formula  symmetry  system  method  remark  formation energy change ΔE_form at the VBM for defect charge -1 and a -1.5% hydrostatic change in cell volume [meV]  formation energy change ΔE_form at the VBM for defect charge -1 and a +1.5% hydrostatic change in cell volume [meV]  ΔE_form (-2% biaxial strain, (001) plane, q = -1, EF at VBM) [meV]  ΔE_form (+2% biaxial strain, (001) plane, q = -1, EF at VBM) [meV]  formation energy at -1% strain under [100] uniaxial stress relative to the unstrained crystal, charge state -1, energetically most favourable orientation, Fermi level at the valence band maximum [meV]  formation energy at +1% strain under [100] uniaxial stress relative to the unstrained crystal, charge state -1, energetically most favourable orientation, Fermi level at the valence band maximum [meV]
alpha-Al2O3  R-3c  (Mg_Al + Zn_Al) complex, ground-state configuration in each charge state  HSE  the supercell may bias an open shell's anisotropy; not checked against measurements  219  -221  428  -706  63  -140
4H-SiC  P63mc  B on C's site next to vanadium (V, which isn't a vacancy) on Si's site, in its lowest form at each charge  HSE  not checked against measurements  182  -179  511  -688  36  -163